DFT results

GFN1-xTB (tight binding) gives Si<sub>5</sub>Ge<sub>7</sub> (Cm, monoclinic) a mean atomic volume of 23.2 Å3/atom.